First-principles data

monoclinic Sr4PSbICl (space group P2/m, monoclinic) by HSE06 → average distance between I and its 6 nearest neighbours 3.453 Å, average distance between Cl and its 6 nearest neighbours 3.532 Å